Calculated properties

BaZn3P3 in Pm-3n, Cd substituting for Zn, 1 in 12
functional: BEEF-vdW
remark: doubtful: it includes the strain energy of another functional's geometry
substitution energy: 0.61 eV

K2CuNiF6 in I4/mmm, Zn substituting for Cu, 1 in 4
functional: r2SCAN
remark: doubtful
substitution energy: -2.05 eV

monoclinic Mg2CdTe3 in Cc, Bi-for-Te substitution (Bi_Te) (site 1 of 3), 1-in-18 replacement
functional: r2SCAN+D3(BJ)
remark: doubtful: it includes the strain energy of another functional's geometry
substitution energy: 2.56 eV

2H-ScCuO2 in P63/mmc, Na substituting for Cu, 1 in 8
functional: PBEsol
substitution energy: -1.23 eV

wolframite-type MgWO4, Sc-for-W substitution (Sc_W), 1-in-4 replacement
functional: PBEsol
substitution energy: 4.12 eV

ScZrRuIr in F-43m, Nb substituting for Sc, 1 in 8
functional: r2SCAN
substitution energy: 1.76 eV

Mn7Co in Fm-3m, Ga substituting for Co, 1 in 4
functional: r2SCAN
remark: doubtful: it includes the strain energy of another functional's geometry
substitution energy: -8.66 eV

Co3B2O6 kotoite, Cu-for-Co substitution (Cu_Co) (site 1 of 2), 1-in-12 replacement
functional: SOGGA11
remark: not the ground state; doubtful: it includes the strain energy of another functional's geometry
substitution energy: 0.58 eV

cubic BaScO3 in Pm-3m, In-for-Sc substitution (In_Sc), 1-in-8 replacement
functional: r2SCAN+SOC
remark: doubtful: it includes the strain energy of another functional's geometry
substitution energy: 5.18 eV

trigonal HfZrSn2Se8 in P3m1, P-for-Se substitution (P_Se) (site 7 of 8), 1-in-32 replacement
functional: r2SCAN
remark: doubtful: it includes the strain energy of another functional's geometry
substitution energy: 2.31 eV

monoclinic Mg5ZnIn2 in C2/m, Sn-for-In substitution (Sn_In), 1-in-8 replacement
functional: HSE06
remark: doubtful: it includes the strain energy of another functional's geometry
substitution energy: 0.02 eV

rhombohedral SrY2Al9 in R-3m, Zr-for-Sr substitution (Zr_Sr), 1-in-4 replacement
functional: HSE06
substitution energy: 0.57 eV

alpha-GeTe in R3m, Ag substituting for Ge, 1 in 16
functional: WC
remark: doubtful: it includes the strain energy of another functional's geometry
substitution energy: 0.40 eV

Cd4ZnSeTe4 in I-4m2, In substituting for Cd (next to 4 Te), 1 in 20
functional: MACE-MPA-0 (machine-learned potential)
substitution energy: 0.60 eV

orthorhombic TiSiC2 in Pmc21, Sc-for-Ti substitution (Sc_Ti), 1-in-8 replacement
functional: PBEsol
substitution energy: 0.64 eV

A15 Nb3Au, Li-for-Nb substitution (Li_Nb), 1-in-24 replacement
functional: r2SCAN+SOC
remark: doubtful: it includes the strain energy of another functional's geometry
substitution energy: 0.51 eV

monoclinic Rb4CdZnSn2 in C2/m, Cu-for-Zn substitution (Cu_Zn), 1-in-4 replacement
functional: PBEsol
substitution energy: 0.90 eV

cubic Sr2TiOsO6 in Fm-3m, F-for-O substitution (F_O), 1-in-18 replacement
functional: r2SCAN
substitution energy: -0.42 eV

tetragonal SrTiO3 in I4/mcm, Cu substituting for Ti, 1 in 8
functional: r2SCAN
substitution energy: 10.11 eV

orthorhombic MnAl6 in Cmcm, Sb-for-Al substitution (Sb_Al) (site 1 of 3), 1-in-24 replacement
functional: PET-OMAD-S (machine-learned potential)
substitution energy: 0.78 eV

Ta2NbSb in P42/mmc, Cr substituting for Nb, 1 in 8
functional: OFR2
remark: doubtful: it includes the strain energy of another functional's geometry
substitution energy: 1.06 eV

trigonal Ba2H2O2ClI in P3m1, S-for-Cl substitution (S_Cl), 1-in-4 replacement
functional: MACE-MPA-0+D3(BJ) (machine-learned potential)
substitution energy: 2.55 eV

tetragonal RuRh2Al3 in P4/mmm, Pb-for-Al substitution (Pb_Al) (8-fold site), 1-in-12 replacement
functional: LDA
remark: doubtful: it includes the strain energy of another functional's geometry
substitution energy: 3.42 eV

In6GaPAs6 in Imm2, Sn substituting for In (site 4 of 6), 1 in 12
functional: PBEsol
substitution energy: 0.83 eV

monoclinic ScInS3 in Cc, P-for-S substitution (P_S) (next to 2 In and 1 Sc), 1-in-18 replacement
functional: rVV10
substitution energy: 2.34 eV

InAl4P3Sb2 in Cm, C substituting for P (site 3 of 3), 1 in 9
functional: r2SCAN
substitution energy: 2.17 eV

tetragonal MgAl2Se4 in I-42m, As-for-Se substitution (As_Se), 1-in-20 replacement
functional: r2SCAN
substitution energy: 2.02 eV

ilmenite MgTiO3, Ga-for-Mg substitution (Ga_Mg), 1-in-8 replacement
functional: PBEsol
substitution energy: 3.32 eV

FeSi-type RuGe, Os-for-Ru substitution (Os_Ru), 1-in-16 replacement
functional: PET-OMat-S (machine-learned potential)
substitution energy: 0.64 eV

monoclinic Lu2ZnO4 in C2/m, Mg-for-Lu substitution (Mg_Lu) (site 2 of 2), 1-in-8 replacement
functional: PBEsol
substitution energy: 4.83 eV

monoclinic As2Se3, Cl-for-Se substitution (Cl_Se) (site 1 of 3), 1-in-24 replacement
functional: LDA
remark: doubtful: it relaxed to a cell whose proportions differ from the given one's by over 8%
substitution energy: -0.28 eV

TiSi3C4 in Amm2, Nb substituting for Ti, 1 in 6
functional: PBEsol
substitution energy: 1.47 eV